DFT results

LAK with a full core hole on r²SCAN geometries gives an O atom (neighbours In at 2.11 Å (which has 5 O), In at 2.12 Å (5 O), In at 2.13 Å (5 O); 2.81 Å from the defect) at an O vacancy (charge 0; the missing O was bonded to 1 In, 1 Ga and 1 Zn; nearest metals Ga at 1.7 Å, Zn at 1.8 Å, In at 2.4 Å, Zn at 3.2 Å and In at 3.4 Å) in InGaZnO$_4$ with an amorphous structure (remark: such values missed their lab check; a learned potential made the glass) an O K-edge absorption onset shift relative to the same atom without the defect of 0.03 eV and an O K-edge absorption centroid shift relative to the same atom without the defect of 0.07 eV.